Simulation summary

1. a-InGaZnO₄ model prepared by cooling at 270 K/ps, In atom (bonded to 4 O and 1 H; to 5 O without the defect; 2.06 Å from the defect) at an O vacancy holding one H (charge +1; as H on metal; the missing O was bonded to 2 In and 2 Zn; nearest metals In at 1.9 Å, In at 2.4 Å, Zn at 2.8 Å, Zn at 2.8 Å and Zn at 3.0 Å): r2SCAN meta-GGA (remark: not checked against measurements; a learned potential made the glass; without the cell's charged background, about 0.2 eV higher per unit of positive charge; with the core hole its sign may differ) initial-state In 1s core-level binding energy shift relative to the In average in the defect-free film 0.65 eV, In 1s BE shift (initial state only, same atom, defective minus pristine) 0.17 eV